DFT results

* gaseous CFCl2Br⁻, doublet, anion of: bromodichlorofluoromethane: ωB97X-D3(BJ) Cl-C-F angle 109 degrees